PBE gives MnRuP (P-62m) an atomic volume of 13.2 Å3/atom.
r²SCAN gives CuKH₂ (I4̄2d) a magnetic moment of 0.00 μ_B/atom.